{"formula": "Mn2Fe3", "sg": "C2/m", "xc": "RPA@PBEsol", "remark": "doubtful: it includes the strain energy of another functional's geometry", "formation energy from the elements [eV atom⁻¹]": 0.1}
{"formula": "WTi4", "sg": "C2/m", "xc": "HSE06", "formation energy from the elements [eV atom⁻¹]": 0.0}
{"formula": "monoclinic VGaO₄", "sg": "C2/m", "xc": "r²SCAN+rVV10", "formation energy from the elements [eV atom⁻¹]": -2.4}
{"formula": "monoclinic Au₂NaCs₃AsP", "sg": "Pm", "xc": "OFR2", "formation energy from the elements [eV atom⁻¹]": -0.5}
{"formula": "AuAlS2", "sg": "I4/mcm", "xc": "r2SCAN", "formation energy from the elements [eV atom⁻¹]": -0.7}
{"formula": "TiAs2O6H2", "sg": "P-3", "xc": "SevenNet-0+D3(BJ) (machine-learned potential)", "formation energy from the elements [eV atom⁻¹]": -1.4}
{"formula": "rhombohedral InCdSbSe", "sg": "R3m", "xc": "LDA", "remark": "doubtful: it includes the strain energy of another functional's geometry", "formation energy from the elements [eV atom⁻¹]": -0.3}
{"formula": "tetragonal PdMo₂Ti₃", "sg": "P4/mmm", "xc": "PET-MAD-S 1.6 (machine-learned potential)", "formation energy from the elements [eV atom⁻¹]": -0.3}
{"formula": "orthorhombic NaBa₂O₃", "sg": "Immm", "xc": "r2SCAN", "formation energy from the elements [eV atom⁻¹]": -2.1}
{"formula": "ZrTiPt", "sg": "Imma", "xc": "HSE06", "remark": "doubtful: it includes the strain energy of another functional's geometry", "formation energy from the elements [eV atom⁻¹]": -0.9}
{"formula": "Hf2SiGeO8", "sg": "I-4m2", "xc": "MS1", "formation energy from the elements [eV atom⁻¹]": -3.0}
{"formula": "monoclinic Ge₂BiGaTe₅", "sg": "Cm", "xc": "PBEsol", "formation energy from the elements [eV atom⁻¹]": -0.1}
{"formula": "tetragonal Ni₂CdSi₂", "sg": "I4/mmm", "xc": "SCAN", "remark": "doubtful: it includes the strain energy of another functional's geometry", "formation energy from the elements [eV atom⁻¹]": -0.2}
{"formula": "monoclinic Sn₂Pb₂Se₃Te", "sg": "Cm", "xc": "r²SCAN+rVV10", "formation energy from the elements [eV atom⁻¹]": -0.5}
{"formula": "CdCo2P2", "sg": "I4/mmm", "xc": "HSE06", "formation energy from the elements [eV atom⁻¹]": -0.1}
{"formula": "triclinic Ga₂CdS₃Se", "sg": "P1", "xc": "SevenNet-l3i5 (machine-learned potential)", "formation energy from the elements [eV atom⁻¹]": -0.7}
{"formula": "In2Ga3As3Bi2", "sg": "R3m", "xc": "optB86b-vdW", "remark": "doubtful: it includes the strain energy of another functional's geometry", "formation energy from the elements [eV atom⁻¹]": -0.1}
{"formula": "monoclinic Au₂RbK₃Sb₂", "sg": "Pm", "xc": "PBEsol", "formation energy from the elements [eV atom⁻¹]": -0.5}
{"formula": "triclinic Sr₃Ra₃S₂O₄", "sg": "P1̄", "xc": "LDA", "remark": "doubtful: it includes the strain energy of another functional's geometry", "formation energy from the elements [eV atom⁻¹]": -2.5}
{"formula": "monoclinic Sr₅BaS₂Se₄", "sg": "Cm", "xc": "MACE-MPA-0+D3(BJ) (machine-learned potential)", "formation energy from the elements [eV atom⁻¹]": -2.2}
{"formula": "trigonal Nb₅TaS₆", "sg": "P3̄1m", "xc": "PBEsol", "formation energy from the elements [eV atom⁻¹]": -1.1}
{"formula": "Sr2AuO2Br", "sg": "R-3m", "xc": "PBEsol", "formation energy from the elements [eV atom⁻¹]": -2.1}
{"formula": "orthorhombic GaZn₂LaGe", "sg": "Imm2", "xc": "r2SCAN", "formation energy from the elements [eV atom⁻¹]": -0.5}
{"formula": "hexagonal GaPt₂Mg₄Si", "sg": "P6̄m2", "xc": "PBEsol", "formation energy from the elements [eV atom⁻¹]": -0.7}
{"formula": "hexagonal ZnSc₂C", "sg": "P6₃/mmc", "xc": "LDA", "remark": "doubtful: it includes the strain energy of another functional's geometry", "formation energy from the elements [eV atom⁻¹]": -0.4}
{"formula": "tetragonal Al₄HgIn₃Zn₄", "sg": "I4mm", "xc": "r2SCAN", "formation energy from the elements [eV atom⁻¹]": 0.1}
{"formula": "orthorhombic ZnFr₂Te₂", "sg": "Ibam", "xc": "r²SCAN+SOC", "formation energy from the elements [eV atom⁻¹]": -1.0}
{"formula": "monoclinic Cd₄ZnBeS₆", "sg": "Cm", "xc": "r2SCAN", "formation energy from the elements [eV atom⁻¹]": -0.9}
{"formula": "Mg2SbAsO6", "sg": "Cmcm", "xc": "PBEsol", "formation energy from the elements [eV atom⁻¹]": -2.0}
{"formula": "tetragonal SnLaMg", "sg": "I4/mmm", "xc": "r2SCAN", "formation energy from the elements [eV atom⁻¹]": -0.7}
{"formula": "orthorhombic AuMgBa₂", "sg": "Amm2", "xc": "LDA", "formation energy from the elements [eV atom⁻¹]": -0.4}
{"formula": "monoclinic AlInSc₂N₄", "sg": "Pm", "xc": "r2SCAN", "formation energy from the elements [eV atom⁻¹]": -1.4}